{"formula": "Fe5Pb", "sg": "#164", "xc": "PET-OMat-S (machine-learned potential)", "elastic constant C44 [GPa]": 47.50, "Poisson's ratio (Hill average)": 0.331, "longitudinal speed of sound in a polycrystal [km/s]": 4.096, "transverse speed of sound in a polycrystal [km/s]": 2.057, "elastic Debye temperature [K]": 287.1}
{"formula": "NbRuSi", "sg": "#189", "xc": "PET-MAD-S 1.6 (machine-learned potential)", "elastic constant C44 [GPa]": 91.15, "Poisson's ratio (Hill average)": 0.320, "longitudinal speed of sound in a polycrystal [km/s]": 6.242, "transverse speed of sound in a polycrystal [km/s]": 3.214, "elastic Debye temperature [K]": 438.2}
{"formula": "BeNa2GeS4", "sg": "I-4", "xc": "PET-OMat-S (machine-learned potential)", "elastic constant C44 [GPa]": 25.44, "Poisson's ratio (Hill average)": 0.325, "longitudinal speed of sound in a polycrystal [km/s]": 4.862, "transverse speed of sound in a polycrystal [km/s]": 2.477, "elastic Debye temperature [K]": 298.0}
{"formula": "Co2NbGe2", "sg": "#127", "xc": "PBEsol", "elastic constant C44 [GPa]": 58.88, "Poisson's ratio (Hill average)": 0.317, "longitudinal speed of sound in a polycrystal [km/s]": 5.920, "transverse speed of sound in a polycrystal [km/s]": 3.065, "elastic Debye temperature [K]": 435.1}
{"formula": "MgLi2GeS4", "sg": "#121", "xc": "MACE-MPA-0 (machine-learned potential)", "elastic constant C44 [GPa]": 23.55, "Poisson's ratio (Hill average)": 0.292, "longitudinal speed of sound in a polycrystal [km/s]": 5.200, "transverse speed of sound in a polycrystal [km/s]": 2.819, "elastic Debye temperature [K]": 339.0}
{"formula": "MnRu3Al2", "sg": "#123", "xc": "SevenNet-l3i5 (machine-learned potential)", "remark": "not the ground state", "elastic constant C44 [GPa]": 83.05, "Poisson's ratio (Hill average)": 0.334, "longitudinal speed of sound in a polycrystal [km/s]": 6.193, "transverse speed of sound in a polycrystal [km/s]": 3.096, "elastic Debye temperature [K]": 435.4}
{"formula": "Au4Zn4Ge", "sg": "#139", "xc": "MACE-MPA-0 (machine-learned potential)", "elastic constant C44 [GPa]": 2.18, "Poisson's ratio (Hill average)": 0.481}
{"formula": "Mg4ZnTe5", "sg": "R3m", "xc": "PET-OMAD-S (machine-learned potential)", "elastic constant C44 [GPa]": 8.82, "Poisson's ratio (Hill average)": 0.362, "longitudinal speed of sound in a polycrystal [km/s]": 3.518, "transverse speed of sound in a polycrystal [km/s]": 1.637, "elastic Debye temperature [K]": 172.4}